Formula & Symmetry & System & Theory & Remark & Result \\
\hline
MgIn₂SnO₆ & R3 & - & PBEsol & - & volume 12.0 Å³/atom \\
Ga₂SSe₂ & Imm2 & - & r²SCAN & - & lattice constant a 3.834 Å; lattice constant b 11.39 Å; lattice constant c 5.552 Å; density 4.511 g/cm³; mean distance to the nearest neighbour 2.304 Å; shortest distance from S to its first shell of neighbours 2.214 Å \\
Al₂BAs₃ & P3m1 & +0.5% [0001] uniaxial strain & r²SCAN & - & mean transverse strain -0.112 % \\
CsLiSnBr₄Cl₂ & C2 & -3% (001) biaxial strain, out-of-plane dimension fixed & HSE06 & - & mean distance to the nearest neighbour 2.627 Å; shortest distance from Br to its first shell of neighbours 2.599 Å; longest distance from Br to its first shell of neighbours 2.726 Å \\
Cd₂ZnSeTe₂ & P3m1 & - & PET-OMAD-S (machine-learned potential) & - & lowest optical phonon at the zone centre (negative if imaginary) 26.92 cm⁻¹; mean lattice thermal conductivity at 300 K 4.259 W/(m K); lattice thermal conductivity across the c axis at 300 K 4.566 W/(m K); lattice thermal conductivity along the c axis at 300 K 3.645 W/(m K); mean lattice thermal conductivity at 300 K with a single isotope of each element 4.316 W/(m K) \\
LaTiAlGe2 & I-4m2 & - & LDA & doubtful: the average over energy may be far from the value at the Fermi level itself, and can even change the other way & density of states within about 0.2 eV of the Fermi level 0.692 states/eV per atom \\
Sn₃S₂Se₂Te₂ & P3m1 & - & LDA+SOC & doubtful: it includes the strain energy of another functional's geometry & formation energy -0.27 eV/atom \\
CaO₃ & Aea2 & - & r²SCAN & without LO-TO splitting & highest zone-center phonon 928 cm-1 \\